Simulation summary

LAK with a full core hole on r2SCAN geometries run on amorphous oxide of In and Ga in the atomic ratio 1:1, O atom (neighbours Ga at 1.82 Å (which has 4 O), Ga at 2.01 Å (5 O), In at 2.16 Å (6 O), In at 2.20 Å (7 O)), defect-free, melt-quenched sample 8, broadened by 1 eV, energy scale aligned to the experimental peak of ZnO (remark: such values missed their lab check; a learned potential made the glass) finished: X-ray absorption onset E_onset at the O K edge (0.25 Mb criterion) = 532.68 eV, O K-edge XAS intensity-weighted average energy (IWAE, 528–548 eV) = 538.95 eV, X-ray absorption peak energy E_p (O K edge, 1st of 2 peaks) = 534.4 eV, O K-edge XAS peak position (peak 2 of 2) = 538.4 eV
r2SCAN with half a core hole run on amorphous oxide with a metal composition of In:Ga:Zn = 1:3:2, O atom (neighbours Ga at 1.85 Å (which has 4 O), Zn at 2.07 Å (5 O), In at 2.09 Å (5 O); 2.43 Å from the defect) at an O vacancy (charge +2; the missing O was bonded to 1 In and 2 Ga; nearest metals Ga at 2.4 Å, In at 2.5 Å, Ga at 2.5 Å, Zn at 2.9 Å and Zn at 3.3 Å), 1 eV broadening, energies calibrated against the measured ZnO peak (remark: such values missed their lab check; a learned potential made the glass) finished: X-ray absorption onset E_onset at the O K edge (0.25 Mb criterion) = 531.40 eV, O K-edge XAS intensity-weighted average energy (IWAE, 528–548 eV) = 538.54 eV, X-ray absorption peak energy E_p (O K edge, 1st of 2 peaks) = 535.8 eV, O K-edge XAS peak position (peak 2 of 2) = 539.2 eV
r2SCAN with half a core hole run on amorphous Ga-Zn oxide (Ga:Zn = 1:1), O atom (neighbours Ga at 1.84 Å (which has 4 O), Zn at 2.01 Å (4 O), Zn at 2.04 Å (4 O), Ga at 2.22 Å (5 O)), defect-free, quenched sample 7, 1 eV broadening, energy scale calibrated to ZnO's measured peak (remark: such values missed their lab check; a learned potential made the glass) finished: X-ray absorption onset E_onset at the O K edge (0.25 Mb criterion) = 532.33 eV, O K-edge XAS intensity-weighted average energy (IWAE, 528–548 eV) = 538.89 eV, X-ray absorption peak energy E_p (O K edge, 1st of 3 peaks) = 535.0 eV, O K-edge XAS peak position (peak 2 of 3) = 543.6 eV, O K-edge absorption peak energy (3rd of 3 peaks) = 547.1 eV
r2SCAN with a full core hole run on amorphous InGaZnO4 with a low mass density of 4.75 g cm⁻³, O atom (neighbours Ga at 1.82 Å (which has 4 O), Zn at 1.88 Å (3 O), In at 2.54 Å (4 O); 3.37 Å from the defect) at an O vacancy (charge 0; the missing O was bonded to 2 In and 1 Ga; nearest metals In at 1.5 Å, Ga at 1.9 Å, Zn at 3.0 Å, In at 3.1 Å and Ga at 3.4 Å), 1 eV broadening, energies calibrated against the measured ZnO peak (remark: such values missed their lab check; a learned potential made the glass; includes a lasting rearrangement of the glass) finished: X-ray absorption onset E_onset at the O K edge (0.25 Mb criterion) = 531.12 eV, O K-edge XAS intensity-weighted average energy (IWAE, 528–548 eV) = 538.45 eV, X-ray absorption peak energy E_p (O K edge, 1st of 3 peaks) = 534.0 eV, O K-edge XAS peak position (peak 2 of 3) = 536.7 eV, O K-edge absorption peak energy (3rd of 3 peaks) = 541.9 eV
LAK with a full core hole on r2SCAN geometries run on amorphous oxide of In and Zn in the atomic ratio 2:1, O atom (neighbours In at 2.10 Å (which has 5 O), In at 2.11 Å (3 O), In at 2.29 Å (6 O); 2.41 Å from the defect) at an O vacancy (charge 0; the missing O was bonded to 4 In; nearest metals In at 1.7 Å, In at 2.4 Å, In at 2.5 Å, In at 2.8 Å and Zn at 3.7 Å), 1 eV broadening, energies calibrated against the measured ZnO peak (remark: such values missed their lab check; a learned potential made the glass; includes a lasting rearrangement of the glass) finished: X-ray absorption onset E_onset at the O K edge (0.25 Mb criterion) = 529.92 eV, O K-edge XAS intensity-weighted average energy (IWAE, 528–548 eV) = 537.87 eV, X-ray absorption peak energy E_p (O K edge, 1st of 4 peaks) = 530.3 eV, O K-edge XAS peak position (peak 2 of 4) = 532.5 eV, O K-edge absorption peak energy (3rd of 4 peaks) = 535.6 eV, position of the 4th of 4 absorption peaks at the O K edge = 543.3 eV
r2SCAN with a full core hole run on amorphous In-Ga-Zn oxide (In:Ga:Zn = 5:1:6), O atom (neighbours Zn at 1.88 Å (which has 3 O), Zn at 1.95 Å (5 O), Zn at 2.03 Å (4 O), In at 2.18 Å (5 O)), defect-free, quenched sample 5, 1 eV broadening, energy scale calibrated to ZnO's measured peak (remark: such values missed their lab check; a learned potential made the glass) finished: X-ray absorption onset E_onset at the O K edge (0.25 Mb criterion) = 531.57 eV, O K-edge XAS intensity-weighted average energy (IWAE, 528–548 eV) = 538.85 eV, X-ray absorption peak energy E_p (O K edge, 1st of 5 peaks) = 532.7 eV, O K-edge XAS peak position (peak 2 of 5) = 536.6 eV, O K-edge absorption peak energy (3rd of 5 peaks) = 538.7 eV, position of the 4th of 5 absorption peaks at the O K edge = 542.7 eV
LAK with a full core hole on r2SCAN geometries run on amorphous In-Ga-Zn oxide (In:Ga:Zn = 1:3:6), O atom (neighbours Zn at 1.94 Å (which has 3 O), Ga at 1.94 Å (4 O), Ga at 1.97 Å (4 O), Zn at 2.37 Å (4 O); 2.0 Å from the defect) at an O vacancy (charge +2; the missing O was bonded to 2 Ga and 1 Zn; nearest metals Ga at 1.6 Å, Ga at 2.0 Å, Zn at 2.4 Å, Ga at 3.3 Å and Zn at 3.3 Å), 1 eV broadening, energy scale calibrated to ZnO's measured peak (remark: such values missed their lab check; a learned potential made the glass; includes a lasting rearrangement of the glass) finished: X-ray absorption onset E_onset at the O K edge (0.25 Mb criterion) = 532.36 eV, O K-edge XAS intensity-weighted average energy (IWAE, 528–548 eV) = 538.09 eV, X-ray absorption peak energy E_p (O K edge, 1st of 3 peaks) = 533.9 eV, O K-edge XAS peak position (peak 2 of 3) = 537.4 eV, O K-edge absorption peak energy (3rd of 3 peaks) = 545.1 eV
r2SCAN with a full core hole run on amorphous oxide of In and Zn in the atomic ratio 1:3, O atom (neighbours Zn at 2.09 Å (which has 4 O), In at 2.17 Å (6 O), In at 2.26 Å (6 O), In at 2.27 Å (6 O), Zn at 2.34 Å (4 O)), defect-free melt-quenched model 7, after rearrangement to a lower-energy configuration, 1 eV broadening, energies calibrated against the measured peak of ZnO (remark: such values missed their lab check; a learned potential made the glass) finished: X-ray absorption onset E_onset at the O K edge (0.25 Mb criterion) = 531.61 eV, O K-edge XAS intensity-weighted average energy (IWAE, 528–548 eV) = 538.25 eV, X-ray absorption peak energy E_p (O K edge, 1st of 3 peaks) = 533.1 eV, O K-edge XAS peak position (peak 2 of 3) = 535.9 eV, O K-edge absorption peak energy (3rd of 3 peaks) = 537.7 eV